W2AlB2 (Pmmn) was studied in r2SCAN, where its computed band gap Eg equals 0.0 eV.
Within r2SCAN, thulium digermanate (Tm2Ge2O7) (P4_12_12, No. 92) is found to have a density of 7.14 g/cm³ and an energy relative to competing phases of 19 meV/atom.